{"formula": "an O dangling bond (backed by one Hf) near the interface of amorphous HfO2 on monolayer MoS2", "case": "2.0 Å into the amorphous HfO2 from interface 1", "xc": "HSE06+D3(BJ)", "remark": "one site in one model; a metastable level; this method missed its lab check", "vertical level above valence band of monolayer MoS2 (charge 0 to -1) [eV]": 2.27, "relaxation energy after the vertical transition (charge 0 to -1) [eV]": 1.43, "mass-weighted displacement ΔQ between the charge states (0/-1) [amu^½ Å]": 5.3}